Simulation summary

monoclinic Cd₃O₂S (Cc) | r²SCAN | elastic stiffness constant C11 119 GPa | elastic stiffness constant C12 78.3 GPa | elastic stiffness constant C13 67.1 GPa | elastic stiffness constant C22 119 GPa | elastic stiffness constant C23 72.0 GPa | elastic stiffness constant C33 118 GPa
tetragonal ScCrRh₄In₂ (P4/mmm) | r²SCAN | g(EF) 0.49 per eV per atom